First-principles data

According to PBE0-D3(BJ)//ωB97X-D3(BJ), gaseous Zr(NH2)2(NMe2) (name: diamido(dimethylamido)zirconium) (remark: not checked against measurements) has an ionization energy without geometry relaxation of 5.57 eV, an adiabatic ionisation energy of 5.50 eV, an EA_ad of 0.03 eV and a vertical electron detachment energy of the anion of 0.25 eV.

According to CCSD(T)//ωB97X-D3(BJ), gaseous AlMe3(OH2) (name: aquatrimethylaluminium) (remark: not checked against measurements) has an ionization energy without geometry relaxation of 9.27 eV and an adiabatic ionisation energy of 8.11 eV.

At the PBE0-D3(BJ)//ωB97X-D3(BJ) level, gaseous Se(OH)(OiPr) (name: hydroxo(isopropoxo)selenium) (remark: not checked against measurements) shows an ionization energy without geometry relaxation of 8.58 eV, an EA_ad of 0.82 eV and a vertical electron detachment energy of the anion of 2.66 eV.

According to r2SCAN-D4//ωB97X-D3(BJ), gaseous SrMe2 (name: dimethylstrontium) (remark: not checked against measurements) has an ionization energy without geometry relaxation of 6.59 eV, an adiabatic ionisation energy of 6.40 eV, a VEA of 0.65 eV, an EA_ad of 0.73 eV and a vertical electron detachment energy of the anion of 0.73 eV.

At the B2GP-PLYP-D3(BJ)//ωB97X-D3(BJ) level, gaseous SiF3(NCO) (name: trifluoro(isocyanato)silane) (remark: not checked against measurements) shows an ionization energy without geometry relaxation of 12.59 eV, an adiabatic ionisation energy of 11.98 eV, an EA_ad of 0.19 eV and a vertical electron detachment energy of the anion of 2.07 eV.

At the ωB97M-V//ωB97X-D3(BJ) level, gaseous RhCp(CO)(N2) (name: carbonyl(cyclopentadienyl)(dinitrogen)rhodium) (remark: not checked against measurements) shows an ionization energy without geometry relaxation of 7.19 eV, an adiabatic ionisation energy of 6.88 eV, an EA_ad (anion is a loosely bound fragment complex) of 0.58 eV and an anion vertical detachment energy (anion consists of loosely bound fragments) of 1.86 eV.

According to ωB97M-V//ωB97X-D3(BJ), gaseous MoO(acac)2 (name: bis(acetylacetonato)oxomolybdenum) (remark: not checked against measurements; far from the other functionals) has an ionization energy without geometry relaxation of 6.12 eV and an adiabatic ionisation energy of 5.71 eV.

According to CCSD(T)//ωB97X-D3(BJ), gaseous SiMe2(SMe) (name: (methanethiolato)dimethylsilicon) (remark: not checked against measurements) has an ionization energy without geometry relaxation of 7.10 eV, an adiabatic ionisation energy of 6.06 eV, a VEA of 0.67 eV, an EA_ad of 1.37 eV and a vertical electron detachment energy of the anion of 2.04 eV.

At the PBE0-D3(BJ)//ωB97X-D3(BJ) level, gaseous B(SiH3)Cl2 (name: dichloro(silyl)borane) (remark: not checked against measurements) shows an ionization energy without geometry relaxation of 10.37 eV, an adiabatic ionisation energy of 9.54 eV, a VEA of 0.53 eV, an EA_ad of 0.91 eV and a vertical electron detachment energy of the anion of 1.38 eV.

According to r2SCAN-D4//ωB97X-D3(BJ), gaseous C2H3F (name: fluoroethylene) (remark: this method's mean absolute error is over its lab check's limit) has an ionization energy without geometry relaxation of 10.34 eV.

According to B2GP-PLYP-D3(BJ)//ωB97X-D3(BJ), gaseous GeH2(SiH3) (name: dihydrido(silyl)germanium) (remark: not checked against measurements) has an ionization energy without geometry relaxation of 8.13 eV, an adiabatic ionisation energy of 7.42 eV, a VEA of 1.14 eV, an EA_ad of 1.88 eV and a vertical electron detachment energy of the anion of 2.58 eV.

At the B2GP-PLYP-D3(BJ)//ωB97X-D3(BJ) level, gaseous HOBr (name: hypobromous acid) (remark: not checked against measurements) shows an ionization energy without geometry relaxation of 10.56 eV, an adiabatic ionisation energy of 10.45 eV, a VEA of 0.20 eV, an EA_ad (anion is a loosely bound fragment complex) of 1.91 eV and an anion vertical detachment energy (anion consists of loosely bound fragments) of 3.94 eV.